Compound & Symmetry & Case & Method & Remark & ¹⁷O principal hyperfine coupling constant (smallest in magnitude) [MHz] & ¹⁷O HFC principal value A$_{ii}$ (second largest in magnitude) [MHz] & ¹⁷O A-tensor eigenvalue of largest magnitude [MHz] & Core spin-polarisation contribution to A$_{iso}$(¹⁷O) [MHz] \\
\hline
monoclinic HfO$_2$ & P2$_1$/c, #14 & Mg$_{\mathrm{Hf}}$–Ta$_{\mathrm{Hf}}$ center, charge 0, spin 1/2, about C1 symmetry, nucleus: O with 1 Mg at 2.16 Å and 2 Hf at 2.17 to 2.23 Å, with the most spin & HSE06 & this charge is never the stable one & 82.8 & 83.4 & -301 & 108 \\
sapphire (Al$_2$O$_3$) & - & Hg$_{\mathrm{Al}}$ center, charge 0, spin 1/2, about C1 symmetry, nucleus: O with 3 Al at 1.83 to 1.98 Å and 1 Hg at 2.05 Å, 4.13 Å from the atom with the most spin & HSE06 & - & -1.89 & -1.94 & -113 & 30.8 \\